Formula  Space group  Method  Result
GePN3  Cc  DFT-r2SCAN  net spin moment 0.00 Bohr magnetons per atom
K3Cu2AuAs2  C2/m  DFT-HSE06  calculated band-gap energy 1.71 eV
Bi3Ti3KTe  R-3m  DFT-r2SCAN  volume per atom 26.8 A^3/atom
PdK2Se2  Immm  DFT-HSE06  calculated band-gap energy 1.52 eV